First-principles data

Task: estimate the PBE0-D3(BJ)/SMD//B3LYP-D4 result for the reaction of HF(aq) with the low-k SiOCH model cluster Si(CH₃)₂F-OSiH₃ that cleaves the Si–O bond (3 added explicit waters, c(etchant) = 1 mol/L, along the associative path) (remark: this method missed its lab check; the change with temperature is unreliable).
Answer: log10 k (Eyring, per bond, k in s⁻¹, 80 °C, 1 M etchant) 0.9

Q: What does ωB97M-V/C-PCM//B3LYP-D4 give for H₃O⁺-assisted hydrolytic Si–C bond rupture in aqueous medium (Si(OH)₃-CH₂SiH₃ cluster for SiC or SiCO) (4 more waters included explicitly, 1 mol dm⁻³ etchant, proceeds directly with no adduct) (remark: this method missed its lab check; the change with temperature is unreliable; probably too high, as the hydronium must stay beside the bond)?
A: The log10 k (Eyring, per bond, k in s⁻¹, 80 °C, 1 M etchant) is -12.0 and the log10 k (Eyring, per bond, k in s⁻¹, 160 °C, 1 M etchant) is -9.3.